Calculated properties

Formula & Symmetry & Functional & Surface formation energy [J/m^2] \\
\hline
Ti$_2$MoC$_2$(101) surface & C2/m & r2SCAN & 2.19 \\
NaGa$_2$(N$_3$)N$_2$(010) surface & Cmc2$_1$ & r2SCAN & 0.19 \\